Calculated properties

CaAl2Si2-type BaCd₂As₂ was studied in r2SCAN+rVV10, where its barium phonon band centre equals 89 1/cm, its cadmium phonon band centre equals 94 1/cm and its arsenic phonon band centre equals 145 1/cm.
Within r2SCAN+rVV10, MgMnGa₄Se₈ (P4̄) is found to have a magnesium phonon band centre of 251 1/cm, a manganese phonon band centre of 163 1/cm, a gallium phonon band centre of 177 1/cm and a selenium phonon band centre of 149 1/cm.
SrCa₃IrO₆ (C2) was studied in DFT (r2SCAN), where its strontium phonon band centre equals 153 1/cm, its calcium phonon band centre equals 213 1/cm, its iridium phonon band centre equals 190 1/cm and its oxygen phonon band centre equals 382 1/cm.
H₂S (hydrogen sulfide) (Pbcm) was studied in r2SCAN+rVV10, where its hydrogen phonon band centre equals 1188 1/cm and its sulfur phonon band centre equals 156 1/cm.